DFT results

RPBE + Boltzmann transport gives L11 CuPt (remark: the same calculation in r2SCAN missed its lab check) an a-axis electron mean free path at 295 K, ρλ/ρph of 21.6 nm, a phonon-limited electron mean free path at 295 K along the c axis, calculated as ρλ divided by the phonon-limited resistivity of 30.6 nm, an a-axis electron mean free path at 295 K (current-weighted average) of 23.6 nm and a current-weighted average electronic mean free path in the c direction at 295 K of 31.2 nm.

HSE06-D3(BJ)//r²SCAN+rVV10 gives the reaction BH3(g) + H* → BH2* + H2(g) (exchange with a surface group; the two bonds swap partners) at a surface Si atom on Si(001)-(2×1):H (2.36 nm² cell) (remark: not checked against measurements; other bonds change too) a ΔE_rxn from the separated reactants to the separated products of -0.16 eV.

ωB97M-V//ωB97X-D3(BJ) gives gaseous SnH(OMe)2 (name: hydridodimethoxotin) a Sn 5p character of the excess-electron orbital in the relaxed anion of 51 %, a Sn 5s character of the excess-electron orbital in the relaxed anion of 24 %, a H 1s character of the excess-electron orbital in the relaxed anion of 16 %, an O 2p character of the excess-electron orbital in the relaxed anion of 5 % and a r_rms of the extra electron's orbital in the relaxed anion of 1.9 angstrom.

HSE06 on r²SCAN geometries gives an O atom (neighbours Ga at 1.84 Å (which has 4 O), Zn at 1.86 Å (3 O), In at 2.17 Å (4 O); 2.33 Å from the defect) at an O vacancy (charge +1; the missing O was bonded to 1 In and 3 Zn; nearest metals In at 1.9 Å, Zn at 2.3 Å, Zn at 2.3 Å, Zn at 2.5 Å and Ga at 3.8 Å) in low-density amorphous InGaZnO4 (5.24 g/cm³) (remark: a learned potential made the glass; this form is never the stable one in HSE06) a s-orbital spin population in the atom's PAW sphere of 0.010 electrons and a p-projected spin density integrated over the atomic PAW sphere of 0.049 electrons.

RPBE//r²SCAN+rVV10 gives the etch step *W + *Cl → WCl(g) (the W is an adatom, and takes Cl from the terrace) on W(110) with 0.9 Cl per nm² on its terrace (1.13 nm² cell) (remark: not checked against measurements) a ΔE to the adsorbed final state, prior to desorption of 0.20 eV and an energy of reaction forming the adsorbed product, lowest-energy structure found of -0.30 eV.

ωB97M-V//ωB97X-D3(BJ) gives gaseous [LiBr]2 (name: lithium bromide dimer) a Li(2s) character of the attached electron's orbital in the anion's rearranged structure of 86 %, a portion of the attached electron's MO in the rearranged anion not spanned by the occupied free-atom shells of 10 % and a √⟨r²⟩ for the orbital holding the added electron in the rearranged anion of 2.9 angstrom.

B2GP-PLYP-D3(BJ)//ωB97X-D3(BJ) predicts that the gas-phase dissociative electron attachment e⁻ + GeMe2Et → GeMe2⁻ + C2H5 (remark: not checked against measurements) has a thermodynamic threshold energy at 0 K of 1.41 eV.

r²SCAN+rVV10 predicts that a full inhibitor layer of (diethylamino)trimethylsilane (bound by SiMe3(NEt2) → SiC7H18N* + ½ H2) on bare TiN(100) surface (1.78 nm² cell, 1.7 molecules per nm²) (remark: this layer may not form) has a mean C-Ti bond length to the surface of 2.19 angstrom, a mean N-Ti bond length to the surface of 2.59 angstrom, a mean Q_Bader of a molecule's largest adsorbed fragment of -0.61 e and a Δμz of the cell relative to the uninhibited surface, with z along the outward normal and positive meaning positive end outward of 0.01 e Å.